First-principles data

## reaction Ru(tmm)(CO)3(g) + 4 O3(g) → Ru(s) + 5 CO2(g) + 2 CO(g) + 3 H2O(g), tmm: trimethylenemethane
optB88-vdW//rev-vdW-DF2 results
remark: this method missed its lab check, putting depositions too far uphill
electronic reaction energy: -29.39 eV
reaction free energy with each gas at 1 bar (200 °C): -32.57 eV
reaction free energy with each gas at 1 bar (300 °C): -33.26 eV
reaction free energy with each gas at 1 bar (400 °C): -33.93 eV